First-principles data

Calculations on Sr_{Hf} in monoclinic HfO2 (M_tot = 2 μ_B at q = +2, M_tot = 1 μ_B at q = +1, metastable state at q = +1) with hybrid DFT (HSE06) (remark: the host also self-traps holes; from an extrapolated curve; such barriers missed their lab check, and real ones can be far lower) yield a Marcus capture barrier (hole capture at charge +1) of 0.13 eV.
With r²SCAN+rVV10, we obtain for AlMe3 adsorbed on bare tetragonal SrTiO3(001), SrO-ended (molecular adsorption, coverage 0.83 nm⁻²) (remark: not checked against measurements; the real surface's reconstruction is left out) an adsorption energy (against half a free Al2Me6 molecule) of -2.64 eV.
Calculations on an unsupported 8-cation-layer slab model of the (0001) surface of α-Al2O3 (corundum, R-3c) (pristine surface, indexed using lattice parameters 4.8, 4.8 and 13.0 Å) with r²SCAN+rVV10 (remark: not checked against measurements) yield a mean cation Bader charge in cation layer 1 (counted from the surface, mean of both faces) of 2.48 e, a mean cation Bader charge in cation layer 2 (counted from the surface, mean of both faces) of 2.52 e, a mean cation Bader charge in cation layer 3 (counted from the surface, mean of both faces) of 2.52 e and a mean cation Bader charge in cation layer 4 (counted from the surface, mean of both faces) of 2.52 e.
With rev-vdW-DF2, we obtain for O-covered Mo5Si3(110) surface with Si termination (atomic O adlayer) (cell cross-section 1.01 nm^2) (remark: not checked against measurements) a mean formation energy per adsorbate (1.0 per nm², against O2(g)) of -3.61 eV, a mean formation energy per adsorbate (4.0 per nm², against O2(g)) of -3.55 eV, a mean formation energy per adsorbate (6.0 per nm², against O2(g)) of -3.58 eV, a mean formation energy per adsorbate (8.0 per nm², against O2(g)) of -3.55 eV and a mean formation energy per adsorbate (9.9 per nm², against O2(g)) of -3.51 eV.
With rev-vdW-DF2 on r²SCAN+rVV10 geometries, we obtain for the reaction Si-O + H2O → Si-OH + H-O of one molecule with one Si-O bond in glassy HfSiO4 (site selected as typical, Si–O distance 1.62 Å, first shell of 4 O for the attacked Si and 2 Si for the leaving O, Si–O–Si = 133°) (remark: the same calculation in r2SCAN+rVV10 missed its lab check on reaction energies; a learned potential made the glass; other bonds change too; the search is unsure in glasses with a metal) a reaction energy (from the free gas and the empty glass, negative if favourable) of 0.40 eV.
Calculations on SiMe4 adsorbed on hydroxylated monoclinic ZrO2(-111), with 4.5 bridging OH per nm² (molecular adsorption, coverage 0.75 nm⁻²) with r²SCAN+rVV10 yield a net Bader charge on the adsorbate of 0.00 e and a vacuum level shift on adsorption of -0.13 eV.
With DFT (r2SCAN), we obtain for an H-occupied O vacancy in amorphous In-Ga oxide with In:Ga = 1:2 (charge -1, H coordinated by Ga at 1.58 Å and In at 2.36 Å, nearest-neighbour O of H at 2.75 Å) (remark: a learned potential made the glass; this method's wavenumbers just missed their lab check) a highest harmonic wavenumber of H of 1839 cm-1 and a Bader charge of H of -0.45 e.
Calculations on Pt8In2As (space group P4/mmm) (crystal structure from r2SCAN) with PBEsol + Boltzmann transport with a constant mean free path (remark: the same calculation in r2SCAN missed its lab check) yield an apparent carrier density from the size of the mean Hall coefficient at 295 K of 0.840 ×10²² cm⁻³ and a Hall mobility at 295 K per nm of mean free path of 3.49 cm²/(V s).
Calculations on the reaction Si-C + NH3 → Si-NH2 + H-C of one molecule with one Si-C bond in amorphous SiBCN with 8% H (modelled as Si28B24N54C8H10) (at one 1.93 Å bond picked for a low transition state, with the attacked Si bonded to 3 N and 1 C, and the leaving C to 2 B and 2 Si at angles of 95°, 112° and 129° to the bond) with rev-vdW-DF2 on r²SCAN+rVV10 geometries (remark: barely checked against measurements; the glass is a bond-switching model; this glass's gap and easiest reactions may be those of defects; probably about 0.2 eV too low, to judge by coupled cluster on molecules) yield a transition-state energy (relative to the free gas and the empty glass) of 0.65 eV and an activation barrier (from the molecule's lowest state beside the bond) of 1.34 eV.
Calculations on gaseous iPrOH (name: isopropanol) with ωB97X-D3(BJ) yield a zero-point energy of 2.960 eV.
With B3LYP-D4/C-PCM with no outer waters, we obtain for aqueous [Cu(C3H5O3)(H2O)4]⁺ (octahedral, doublet, ligand bound by 1 alcohol OH and 1 carboxyl O, protonated at coordinated alcohol O; ligand, in any protonation state: L-lactate) a bond length from Cu to the ligand's carboxyl O of 1.936 Å, a bond length from Cu to the ligand's alcohol OH of 2.036 Å, a shortest bond length from Cu to water of 2.020 Å and a longest bond length from Cu to water of 2.353 Å.
Calculations on IrTe2 (space group P-3m1) (r2SCAN structure) with DFT (r2SCAN) (remark: without dispersion, so weakly bound layers or chains may lie too far apart) yield a mean Fermi velocity of 6.45 ×10⁵ m/s.
With HSE06-D3(BJ)//r²SCAN+rVV10, we obtain for the reaction C (second layer) + Ge (top layer) → C (top layer) + Ge (second layer) (direct exchange between the top two layers; the two bonded atoms swap places directly, with no adatom or vacancy to help) on clean Si(001)-(2×1) with its surface layer replaced by Ge (periodic surface cell, 2.36 nm²) (remark: not checked against measurements) an activation barrier of 2.59 eV and a reverse barrier of 2.46 eV.
With rev-vdW-DF2//PBE0-D3(BJ), we obtain for the gas-phase reaction Si3H8 → SiH3SiSiH3 + H2 (remark: not checked against measurements) a reaction enthalpy at 298 K of 213.5 kJ/mol.
Calculations on rutile TiO2 with 1 Zn for Ti and 1 O vacancy in 12 formula units (lowest arrangement found, stress-free, space group Pm, the ideal rutile cell's axes a ≤ b) with r²SCAN+rVV10 (remark: not checked against measurements; the cell is polar, so this may be a frozen ferroelectric's response; undoped rutile TiO2 comes out much too soft; includes local shifts around the defects) yield an ionic polarization from formal charges of 10.4 μC/cm².
Calculations on C_{Si} in quartz (SiO2) (space group P3221) (charge -1, spin 1/2, about C1 symmetry, nucleus: C with 3 O at 1.33 to 1.36 Å, part of the defect and with the most spin) with r²SCAN on HSE06 geometries (remark: this charge is never the stable one) yield a net spin on the atom (in its Voronoi cell) of 0.671 electrons.